compound & symmetry & case & functional & remark & result \\
\hline
Si(110) surface with all other sites capped by H & - & band of the bend of H bonded to two Si (one mode per cell) at the reacting site after the step SiH2Cl* → SiH* + HCl(g) (at two bonded surface atoms (Ge-SiH2Cl and Ge-H)), 1.3 nm² supercell & PBEsol & not checked against measurements; the product may have lower forms & per-cell infrared absorption intensity for light polarized normal to the surface 2.1 km/mol \\
5-layer stack of MoS2 in AbA CaC AcA CaC AcA stacking & - & stacking notation starts at the bottom, capitals mark anions & rev-vdW-DF2 & not checked against measurements & average electrostatic potential at the atoms of layer 2 relative to those of layer 1 (layers numbered from the bottom) 69.9 mV; average electrostatic potential at the atoms of layer 3 relative to those of layer 2 (layers numbered from the bottom) -0.2 mV; average electrostatic potential at the atoms of layer 4 relative to those of layer 3 (layers numbered from the bottom) -0.1 mV; average electrostatic potential at the atoms of layer 5 relative to those of layer 4 (layers numbered from the bottom) -8.7 mV \\
AlH(CH$_{3}$)$_{2}$ + Si$_{2}$Cl$_{6}$ → Al(SiCl$_{3}$)(CH$_{3}$)$_{2}$ + SiHCl$_{3}$ (silylation, gas phase) & - & - & ωB97X-D3(BJ) & - & entropy change from separated reactants to the transition state on the singlet potential energy surface at 298 K and 1 bar -183.3 J/(mol K); vibrational zero-point component of Δ‡H on the singlet PES referenced to the separated reactants 10.0 kJ/mol \\
rutile TiO2 with 1 Al for Ti and 1 interstitial H in 8 formula units & - & lowest arrangement found, (001) film at +2% biaxial strain, space group P1, the ideal rutile cell's axes a ≤ b & PBEsol & the same calculation in PBEsol on the r2SCAN+rVV10 structure missed its lab check & clamped-ion permittivity ε$_{∞}$,a 6.06; optical dielectric constant along the b axis 6.16; c-axis electronic dielectric constant 7.37 \\
substrate-free HfO$_{2}$ film 6 cation layers thick, cut parallel to the (101) plane of the tetragonal P42/nmc crystal & - & orientation referred to a 3.6 Å × 3.6 Å × 5.2 Å cell, uncovered faces, each 45 Å² cell containing 2 Nd in place of central-layer Hf plus 1 O vacancy & PBEsol on r2SCAN+rVV10 geometries & not checked against measurements; includes the doped film's leaving its phase & solution energy (taking up hexagonal Nd2O3 and giving off monoclinic HfO2) -0.638 eV per Nd; magnitude of the doping-induced change in the vacuum-level step 0.41 eV \\
4H-SiC & P63mc & Si on C's site next to a vacancy of C, 4H polytype, charge 0, on the C site with 4 Si at 1.89 Å and the C site with 4 Si at 1.88 to 1.90 Å, atom: Si with 4 Si at 2.16 to 2.23 Å, part of the defect & HSE06 ΔSCF on r2SCAN geometries & such values missed their lab check; the frozen core may make Si's shifts 10 to 20% too large & Si 2p core-level shift with respect to the site-averaged pristine bulk value -2.68 eV \\
splitting of the Si–F bond in Si(SiH$_{3}$)$_{3}$–F (a cluster mimicking Si after halogen-based etching) by molecular water under aqueous conditions & - & +6 explicit H2O, pure H2O, associative & PBE0-D3(BJ)/SMD//B3LYP-D4 & this method missed its lab check & free energy of activation ΔG$_{act}$ (25 °C, max. rise from reactants or any prior minimum) 56.9 kJ/mol; common logarithm of the transition-state theory (TST) rate per bond per second in pure water at 25 °C 2.8 \\
magnesia & - & cobalt atom occupying a magnesium lattice site, global-minimum configuration found for each charge state & HSEsol & the spin is unsure; not checked against measurements & relaxation volume in charge state +1 with the Fermi level at the valence band maximum -4.0 Å^3; Ω$_{rel}$ for q = +1 with E$_{F}$ at the conduction-band minimum 6.1 Å^3; gradient of formation energy against tensile biaxial strain, (001) plane, charge +1, p-type limit (E$_{F}$ at VBM) 60 meV/%; slope of defect formation energy vs. tensile strain, uniaxial stress along [110], charge +1, Fermi level at the valence band edge 28 meV/% \\